Computed values

Within hybrid DFT (HSE06), an O vacancy with added H near the interface of amorphous Al2O3 on β-Ga2O3(-201) (3.1 Å into the a-Al2O3 from interface 1) (remark: one site in one model; shallow levels aren't counted; the passivant doesn't stay bonded at the defect; includes a wider rearrangement of the stack; its depth differs with its charge) is found to have a stable charge with the Fermi level at the VBM of β-Ga2O3 of 3 e and a stable charge with the Fermi level at the CBM of β-Ga2O3 of 1 e.
an O vacancy with added N near the interface of amorphous SiO2 on β-Ga2O3(-201) (1.0 Å into the β-Ga2O3 from interface 1) was studied in HISS (remark: one site in one model; shallow levels aren't counted; the passivant doesn't stay bonded at the defect; includes a wider rearrangement of the stack; a more oxidized form may be more stable), where its stable charge with the Fermi level at the VBM of β-Ga2O3 equals 5 e and its stable charge with the Fermi level at the CBM of β-Ga2O3 equals -1 e.